- C5H8Te3 (C2/c, no. 15): r2SCAN+rVV10 hole conductivity effective mass (directional harmonic mean) 1.217 m_0